DFT-r2SCAN run on YAg6Al6 (Immm) finished: electronic DOS at the Fermi energy = 0.25 per eV per atom
r2SCAN+rVV10 run on NiSBr (Pmmn) finished: electronic DOS at the Fermi energy = 0.50 per eV per atom
DFT-r2SCAN run on Hf2TiN (Immm) finished: electronic DOS at the Fermi energy = 0.45 per eV per atom
DFT-r2SCAN run on Cu2Cr3HfSe8 (R-3m) finished: electronic DOS at the Fermi energy = 0.31 per eV per atom
r2SCAN+rVV10 run on YSc4Sb5 (Immm) finished: electronic DOS at the Fermi energy = 0.14 per eV per atom
DFT-r2SCAN run on Ba2Rh2Sn2N (C2/m) finished: electronic DOS at the Fermi energy = 0.57 per eV per atom
DFT-r2SCAN run on Fe3Rh4Zn (R-3m) finished: electronic DOS at the Fermi energy = 0.31 per eV per atom
DFT-r2SCAN run on Ca3Al2Sn2 (Immm) finished: electronic DOS at the Fermi energy = 0.26 per eV per atom
DFT-r2SCAN run on SrRu2AsP (I4mm) finished: electronic DOS at the Fermi energy = 0.33 per eV per atom
DFT-r2SCAN run on Ba3Ag2Zn9 (Immm) finished: electronic DOS at the Fermi energy = 0.57 per eV per atom
DFT-r2SCAN run on Mg4AuGa (R-3m) finished: electronic DOS at the Fermi energy = 0.36 per eV per atom
DFT-r2SCAN run on Hf4IrPd3 (Pm) finished: electronic DOS at the Fermi energy = 0.69 per eV per atom
DFT-r2SCAN run on LaMgRu (Cmce) finished: electronic DOS at the Fermi energy = 0.67 per eV per atom
DFT-r2SCAN run on TaW (Cmme) finished: electronic DOS at the Fermi energy = 0.68 per eV per atom
DFT-r2SCAN run on MgPtIn5 (P4/mmm) finished: electronic DOS at the Fermi energy = 0.41 per eV per atom
DFT-r2SCAN run on Ba4GeP (I4_1/amd) finished: electronic DOS at the Fermi energy = 0.24 per eV per atom
DFT-r2SCAN run on Th3SnC (Cmcm) finished: electronic DOS at the Fermi energy = 0.74 per eV per atom
DFT-r2SCAN run on Y6RhPt5 (Immm) finished: electronic DOS at the Fermi energy = 0.45 per eV per atom
DFT-r2SCAN run on Au6ZnSn2 (Cmmm) finished: electronic DOS at the Fermi energy = 0.36 per eV per atom
DFT-r2SCAN run on AuCu3-type PuPd3 (Pm-3m) finished: electronic DOS at the Fermi energy = 0.79 per eV per atom
r2SCAN+U run on K2NiRh3F12 (R-3m) finished: electronic DOS at the Fermi energy = 0.25 per eV per atom
DFT-r2SCAN run on Y3Pd2Ga9 (Immm) finished: electronic DOS at the Fermi energy = 0.19 per eV per atom
DFT-r2SCAN run on ScNi2Ge2Si (I4/mmm) finished: electronic DOS at the Fermi energy = 0.46 per eV per atom
DFT-r2SCAN run on BaCu2Ge2 (P4/nmm) finished: electronic DOS at the Fermi energy = 0.49 per eV per atom